Calculated properties

| Compound | Symmetry | Case | Theory | Remark | Result | measured |
|---|---|---|---|---|---|---|
| SnCsI2Br perovskite | No. 123 | - | GGA-PBEsol | - | volume 43.9 Å³ per atom | - |
| Tl2Te5 | No. 87 | - | PET-OMat-S (machine-learned potential) | - | lowest optical phonon at the zone centre (negative if imaginary) 20.06 cm⁻¹ | - |
| Zn3Be2S4Se | No. 160 | +1.6% [11-20] uniaxial strain | PET-MAD-S 1.6 (machine-learned potential) | - | volume 18.2 Å³ per atom | - |
| NiSe | P63mc | - | DFT-LDA | doubtful: it includes the strain energy of another functional's geometry | formation energy -0.15 eV per atom | NiSe (phase not stated): formation enthalpy = -14.1 kcal/mol, or -0.306 eV/atom (298 K) |